rev-vdW-DF2 run on the reaction Ru(CH2CHCH2)2(cod)* → Ru(CH2CHCH2)2* + cod* on Ru(0001) precovered with 7.5 O per nm², 1.59 nm² cell, cod: 1,5-cyclooctadiene finished: r(Ru···C) of the scissile bond in the transition structure = 2.64 Å, ν_imag of the transition state (magnitude, slab frozen) = 20 1/cm, net adsorbate charge at the transition state from Bader analysis = 0.55 e, zero-point energy correction to the forward activation energy = -0.05 eV